[r2SCAN with semicore states] amorphous indium gallium zinc oxide with an atomic ratio of In:Ga:Zn = 10:1:1, In atom (bonded to 6 O at 2.06 to 2.29 Å) (the higher in coupling of 2 such), defect-free, melt-quenched sample 5 (remark: such values missed their lab check, which had only other elements; a learned potential made the glass): C_Q(¹¹⁵In) = 200 MHz
[HSE06 on r2SCAN geometries] amorphous In-Ga-O with In:Ga = 2:1, In atom (neighbours O at 2.10, 2.11, 2.17, 2.43, 2.44 and 2.55 Å; H at 1.96 Å; nearest metal Ga at 3.20 Å; 1.96 Å from the defect) at interstitial H (charge -1; as H on metal; nearest metals In at 2.0 Å, In at 2.0 Å, Ga at 3.0 Å, Ga at 3.2 Å and In at 3.5 Å) (remark: such values missed their lab check, which had only other elements; a learned potential made the glass; usually not the lowest form at this charge; includes a lasting rearrangement of the glass; the sign means little, as η is near 1): C_Q(¹¹⁵In) = -237 MHz, electric field gradient asymmetry parameter = 0.89
[DFT (r2SCAN)] amorphous In-Zn-O with In:Zn = 5:1, In atom (bonded to 6 O; 3.64 Å from the defect) (the lower in coupling of 2 such) at an O vacancy (charge 0; the missing O was bonded to 3 In; nearest metals In at 1.6 Å, In at 1.9 Å, In at 2.1 Å, In at 3.6 Å and In at 3.6 Å) (remark: such values missed their lab check, which had only other elements; a learned potential made the glass): C_Q(¹¹⁵In) = 126 MHz, electric field gradient asymmetry parameter = 0.77
[HSE06 on r2SCAN geometries] amorphous In-Zn-O with In:Zn = 1:2, In atom (bonded to 5 O; 3.65 Å from the defect) at an O vacancy holding one H (charge -1; as H on metal; the missing O was bonded to 3 Zn; nearest metals Zn at 1.7 Å, Zn at 1.7 Å, Zn at 2.8 Å, Zn at 3.1 Å and In at 3.1 Å) (remark: such values missed their lab check, which had only other elements; a learned potential made the glass; it may ionize in a larger cell; metals trap two of the electrons, and in HSE06 such forms are almost never as stable as charge +1; includes a lasting rearrangement of the glass; the sign means little, as η is near 1): C_Q(¹¹⁵In) = -290 MHz
[HSE06 on r2SCAN geometries] amorphous indium gallium zinc oxide with an atomic ratio of In:Ga:Zn = 3:2:1, In atom (bonded to 7 O; to 6 O without the defect; 2.75 Å from the defect) at interstitial H (charge -1; as a hydroxyl; nearest metals Ga at 2.6 Å, Ga at 2.6 Å, In at 2.6 Å, Ga at 2.6 Å and In at 2.7 Å) (remark: such values missed their lab check, which had only other elements; a learned potential made the glass; it may ionize in a larger cell; metals trap two of the electrons, and in HSE06 such forms are almost never as stable as charge +1): C_Q(¹¹⁵In) = -158 MHz
[DFT (r2SCAN)] amorphous indium gallium zinc oxide with an atomic ratio of In:Ga:Zn = 5:1:3, In atom (bonded to 6 O; to 5 O without the defect; 2.47 Å from the defect) at an O vacancy (charge +2; the missing O was bonded to 2 In and 1 Ga; nearest metals In at 1.4 Å, In at 2.5 Å, Zn at 2.9 Å, Ga at 3.0 Å and Zn at 3.3 Å) (remark: such values missed their lab check, which had only other elements; a learned potential made the glass; includes a lasting rearrangement of the glass): C_Q(¹¹⁵In) = 163 MHz, electric field gradient asymmetry parameter = 0.84
[HSE06 on r2SCAN geometries] amorphous indium gallium zinc oxide with an atomic ratio of In:Ga:Zn = 1:2:1, In atom (bonded to 6 O; 3.01 Å from the defect) at interstitial H (charge +1; as a hydroxyl; nearest metals Ga at 2.5 Å, Ga at 2.5 Å, Zn at 2.9 Å, In at 3.0 Å and In at 4.0 Å) (remark: such values missed their lab check, which had only other elements; a learned potential made the glass; includes a lasting rearrangement of the glass): C_Q(¹¹⁵In) = 229 MHz
[LAK on r2SCAN geometries] amorphous In-Ga-O with In:Ga = 3:1, In atom (bonded to 5 O; 3.60 Å from the defect) at an O vacancy (charge +2; the missing O was bonded to 3 In and 1 Ga; nearest metals In at 2.1 Å, In at 2.2 Å, In at 2.6 Å, Ga at 2.6 Å and In at 3.6 Å) (remark: such values missed their lab check, which had only other elements; a learned potential made the glass): C_Q(¹¹⁵In) = 230 MHz